Computed values

At the PBE0-D3(BJ) level, the gas-phase reaction GeH3I → GeH2I + H shows a R(Ge-H_LG) in the reactant, LG = leaving group of 1.523 Å, a total Wiberg-Mayer bond order to the leaving ligand of 0.95, a relaxed force constant of the dissociating bond of 275 N/m, a Q_Bader(L), L = leaving ligand, reactant geometry of -0.32 e and an electronic dissociation energy to frozen fragments of 344 kJ mol⁻¹.

According to r2SCAN+rVV10, La-doped wurtzite GaN with La on 25% of cation sites (0 GPa, Ga₃₆La₁₂N₄₈ quasirandom supercell, single configuration) has a mean Z*_⊥(Ga), perpendicular to c of 2.72 e, a mean c-axis Born effective charge of Ga of 2.80 e, a mean Z*_⊥(La), perpendicular to c of 3.87 e, a mean c-axis Born effective charge of La of 4.07 e, a mean Z*_⊥(N), perpendicular to c of -3.01 e and a mean c-axis Born effective charge of N of -3.11 e.

At the rev-vdW-DF2//r2SCAN+rVV10 level, the reaction HfCl4 → HfCl3* + Cl* at a full inhibitor layer of trichloro(propyl)silane (bound by Si(nPr)Cl3 → SiC3H7* + 3 Cl*; 1.3 per nm²) on bare W(110) (1.48 nm² cell) (remark: not checked against measurements; from a constrained structure, not a true saddle; the inhibitors move aside, over an unknown barrier) shows an apparent activation energy relative to the separated reactants of -1.40 eV and an increase in TS energy caused by the inhibitor, relative to the uninhibited surface, each at its best site of 1.22 eV.

According to rev-vdW-DF2, the step in which adsorbed MoI₂ and adsorbed H react to give adsorbed MoI and adsorbed HI on Mo(321) (remark: this method missed its lab check; no saddle, and the path may rise further; the top lies below the separated reactants or products) has a top of the proposed energy profile, referenced to the individually adsorbed reactants of 2.06 eV.

According to HISS + transition-state theory with a kT/h prefactor, an N vacancy near the Si₃N₄/polar-Al₀.₂₅Ga₀.₇₅N interfaces (3.9 Å into the Al0.25Ga0.75N from interface 1, the metal face, (0001), of Al0.25Ga0.75N against Si3N4, total charge +2, reaction: H in the N vacancy → the vacancy + H on a nearby anion) (remark: one path at one site in one model; not checked against measurements) has a log₁₀ of the forward reaction rate (s⁻¹) including zero-point energy at 125 °C of -19.2 and a log₁₀ of the forward reaction rate (s⁻¹) including zero-point energy at 400 °C of -5.8.

At the r2SCAN+rVV10 level, the reaction Si-O + HF → Si-F + H-O of one molecule with one Si-O bond in SiO₂ (amorphous, low density) (precursor state, intact molecule beside a representative 1.61 Å bond in a 146° Si–O–Si bridge, target Si bound to 4 O, departing O to 2 Si) (remark: the glass is a bond-switching model) shows an attacked-Si Bader charge of 3.25 e, a Bader charge q(O) of the leaving atom of -1.63 e, a Bader charge on the F atom of the molecule of -0.80 e and a net Bader charge on the transferring H of 0.77 e.

At the r2SCAN+rVV10//rev-vdW-DF2 level, cyclo[CH2CH2CH2CHCH] adsorbed on Co/Si-terminated CoSi2(110) (remark: the same calculation in rev-vdW-DF2 missed its lab check on binding energies) shows a Gibbs adsorption energy within the harmonic approximation at 200 °C and 10 Pa of -0.16 eV, a Gibbs adsorption energy within the harmonic approximation at 300 °C and 10 Pa of 0.12 eV and a Gibbs adsorption energy within the harmonic approximation at 400 °C and 10 Pa of 0.40 eV.

According to DD-RSH-CAM, Ru_Al in α-Al₂O₃ in R3̄c (remark: a charge may not be stable; the carriers may be the host's own) has a maximum stable charge state, q_max of 3 e.

At the transition-state theory on optB88-vdW//r2SCAN+rVV10 level, the reaction RuCpEt(CO)2 → C9H9O2Ru* + H* (by C-H scission; RuCpEt(CO)2 = dicarbonyl(cyclopentadienyl)(ethyl)ruthenium) at a full inhibitor layer of bis(dimethylamino)dimethylsilane (bound by SiMe2(NMe2)2 → SiC6H17N2* + ½ H2; 1.9 per nm²) on bare ruthenium(0001) (surface cell area 1.57 nm², p = 10 Pa) (remark: not checked against measurements; an unconfirmed saddle; assumes that the H is carried off; the inhibitors move aside, over an unknown barrier; with estimated vibrations) shows a log10 of the net turnover frequency in s⁻¹ at 150 °C, neglecting competing reactions of -8.4, a log10 of the net turnover frequency in s⁻¹ at 250 °C, neglecting competing reactions of -7.4 and a log10 of the net turnover frequency in s⁻¹ at 350 °C, neglecting competing reactions of -6.7.

According to HSE06-D3(BJ)//r2SCAN+rVV10, the reaction O-H* + WF6 → O-WF5* + HF (first ligand exchange) on hydroxylated monoclinic HfO2(001), with 7.6 bridging OH per nm² (1.06 nm² cell) has a calculated E_LUMO − E_HOMO of the thin slab before the step (surface states counted) of 5.93 eV, a slab HOMO energy vs. vacuum before reaction of -7.85 eV and a lowest unoccupied energy level of the starting slab with respect to vacuum of -1.92 eV.

According to RPBE, HCl adsorbate on a clean TiN(100) substrate (coverage 0.86 per nm², reacted: split into Cl (on Ti) and H (on Ti), 1 Cl-H bond opened) has a shortest Cl_ads–Ti_surf bond distance of 2.36 Å.

According to r2SCAN + a Boltzmann size-effect model, YPd₂Si₂ in I4/mmm ((001) single crystal, in-plane transport perpendicular to [100], fully diffuse surface scattering (p = 0)) (remark: not checked against measurements; its bulk resistivity comes from a calculation that missed its lab check) has a resistivity of a 5 nm wide square wire at 295 K of 55.6 micro-ohm cm, a resistivity of a 10 nm wide square wire at 295 K of 37.7 micro-ohm cm and a resistivity of a 20 nm wide square wire at 295 K of 28.8 micro-ohm cm.